| crystal | symmetry | method | V/N [Å³ per atom] |
|---|---|---|---|
| Ga2LiSc2 | P4/mbm | HISS | 19.3 |